{"formula": "ZnSnO3", "sg": "C2/m", "case": "(001) surface, 6.0 Å film", "xc": "optB88-vdW", "ionization energy [eV]": 7.66}
{"formula": "ordered Mg0.5Zn0.5Te", "sg": "R3m, rhombohedral", "case": "(11-20) facet, 4.4 Å film", "xc": "PBE0@PBE", "ionization energy [eV]": 6.56}
{"formula": "H2Al2SO3", "case": "two-dimensional (2D) nanosheet", "xc": "DFT (r2SCAN)", "remark": "doubtful", "ionization energy [eV]": 2.96}
{"formula": "Ta2O5", "sg": "Cmmm", "case": "(010) surface, 6.5 Å film", "xc": "SCAN", "ionization energy [eV]": 5.91}
{"formula": "rock-salt CaTe", "case": "(110) facet, 20.0 Å film", "xc": "DFT (r2SCAN)", "ionization energy [eV]": 4.48}
{"formula": "ordered Hf0.5Ti0.5O2", "sg": "P-42_1m, tetragonal", "case": "(100) facet, 9.5 Å film", "xc": "hybrid DFT (HSE06)", "ionization energy [eV]": 8.62}
{"formula": "ordered Hf0.5Zr0.5O2", "sg": "Pc, monoclinic", "case": "(010) facet, 10.5 Å film", "xc": "PBE0@PBE", "ionization energy [eV]": 8.82}
{"formula": "Sn3Ge2Si", "sg": "P3m1, trigonal", "case": "(11-20) facet, 6.4 Å film, hydrogen-capped", "xc": "DFT (PBE)", "ionization energy [eV]": 4.82}
{"formula": "sinoite (Si2N2O)", "case": "(010) facet, 11.0 Å film", "xc": "DFT (PBE)", "ionization energy [eV]": 6.57}
{"formula": "zinc-blende BP", "sg": "F-43m", "case": "(110) surface, 20.8 Å film", "xc": "hybrid DFT (HSE06)", "ionization energy [eV]": 5.92}
{"formula": "NiTeSe", "sg": "P3m1, trigonal", "case": "(11-20) facet, 3.7 Å film", "xc": "DFT (PBEsol)", "ionization energy [eV]": 4.38}
{"formula": "ordered MgI1.25Br0.75", "sg": "Cm, monoclinic", "case": "two-dimensional (2D) nanosheet, 2 layers", "xc": "DFT-LDA", "ionization energy [eV]": 6.74}
{"formula": "LiBeBO3", "sg": "P-1", "case": "(010) surface, 7.9 Å film", "xc": "DFT (PBEsol)", "ionization energy [eV]": 6.11}
{"formula": "GeTiO4", "sg": "P-42_1m, tetragonal", "case": "(100) facet, 4.6 Å film", "xc": "DFT-LDA", "ionization energy [eV]": 8.44}
{"formula": "2H-WTe2", "case": "two-dimensional (2D) nanosheet, 1 layer", "xc": "HSE06@PBE", "ionization energy [eV]": 4.76}
{"formula": "Ga3PSb2", "sg": "Imm2, orthorhombic", "case": "(010) facet, 6.3 Å film", "xc": "DFT (PBEsol)", "ionization energy [eV]": 4.90}